{"compound": "beta-Si3N4", "space_group": "P63/m", "system": "S on N's site, on the N site with 3 Si neighbours at a mean 1.74 Å, net spin 0 μB at charge -1 and 1 μB at charge -2, in a metastable form at charge -1", "method": "DD-r2SCAN", "remark": "it has rearranged away from the named sites; one charge is never the lowest (negative U); such values missed their lab check", "emission width at 0 K (electron capture at charge -1) [eV]": 0.50, "emission width at 0 K (hole capture at charge -2) [eV]": 0.50}